{"formula": "clean (100) surface of tungsten", "case": "one impact of a neutral 25 eV He atom, incident along the normal, on a line that passes 1.46 Å from W at the top and 1.59 Å from W at the top, slab at 0 K", "xc": "RPBE molecular dynamics", "remark": "not checked against measurements; the slab relaxed to another structure in this functional; one trajectory, not a mean", "He projectile depth at deepest penetration (from the topmost host atom, positive downward) [Å]": 1.14, "greatest recoil energy of any of the slab's atoms [eV]": 2.51}